crystal  space group  system  functional  cleavage energy Ecl [J/m²]
Hf2PtS3Se3  Cm  sheet, 2 layers  r2SCAN+rVV10  0.35